First-principles data

At the r²SCAN on r²SCAN+rVV10 geometries level, a B atom (in BCl; bonded to Cl, and to 2 O of the surface) of the adsorbed product of the step O-H* + O-BCl2* → (O)2BCl* + HCl (earlier: BCl3 binds at O-H and loses Cl as HCl) on α-cristobalite SiO2(101) surface with 4.9 single silanol groups per nm² (adsorption density 0.61 nm⁻²) (remark: the product may have lower forms) shows a net Bader charge of the boron atom in the ground state of 2.30 e, a Bader charge on core-ionised B, counting the hole's positive charge of 1.71 e and an extra electrons in the adsorbate's Bader volumes with the core hole relative to the ground state (overestimate of charge transfer) of 0.85.
At the DFT (r2SCAN) level, the boron-silicon pair (B_N–Si_B) in h-BN (at the experimental lattice parameters, charge state -1) shows an atoms-in-molecules (AIM) charge of one boron atom 3.1 Å from the defect's center of 2.21 e, an atoms-in-molecules (AIM) charge of one boron atom 3.3 Å from the defect's center of 2.21 e and a B Bader charge (mean of 2 atoms, 3.6 Å from defect centre) of 2.22 e.
At the DFT (r2SCAN) level, the V_Al–B complex in Al2 Au1 [No. 225] (B coordinated by 7 Al and 1 Au, one Au displaced from its lattice site onto the Al sublattice) shows a net Bader charge of boron of -2.45 e and a QTAIM atomic basin volume of B of 22.0 Å3.
According to r²SCAN on r²SCAN+rVV10 geometries, a B atom (bonded to 3 F, and to O of the surface) of intact adsorbed BF3 on β-Si3N4 (0001) with surface densities of 6.0 nm⁻² for OH and 6.0 nm⁻² for NH (adsorption density 0.67 nm⁻²) (remark: the surface is metastable, as it has a lower form; a bond of the surface opens) has a net Bader charge of the boron atom in the ground state of 2.46 e, a Bader charge on core-ionised B, counting the hole's positive charge of 2.34 e and an extra electrons in the adsorbate's Bader volumes with the core hole relative to the ground state (overestimate of charge transfer) of 0.40.
According to r²SCAN on r²SCAN+rVV10 geometries, a B atom (bonded to 3 F, and to O of the surface) of intact adsorbed BF3 on bare (100) face of MgO (adsorption density 0.71 nm⁻²) has a net Bader charge of the boron atom in the ground state of 2.44 e, a Bader charge on core-ionised B, counting the hole's positive charge of 2.25 e and an extra electrons in the adsorbate's Bader volumes with the core hole relative to the ground state (overestimate of charge transfer) of 0.50.
At the DFT (r2SCAN) level, an excess boron atom in a-Al60Ti40 (in one cell, at the most stable site, with nearby atoms Al 2.19, Al 2.23, Ti 2.31, Ti 2.32, Al 2.37, Ti 2.38, Ti 2.60 Å away) (remark: a learned potential made the glass) shows a QTAIM charge on B of -2.56 e, an approximate partial volume of B of 0.7 Å3, a change in the cell's magnetic moment on adding B of -0.85 μB and a maximum host-atom displacement (Ti atom) of 0.37 Å.